DFT results

Q: What does GGA-PBEsol give for tetragonal SnCaS₂ (space group No. 123) (+1.5% biaxial strain in the (001) plane)?
A: The volume is 23.7 Å³ per atom.

Task: estimate the r²SCAN+SOC result for hexagonal Ge₅C (space group No. 187).
Answer: volume 19.1 Å³ per atom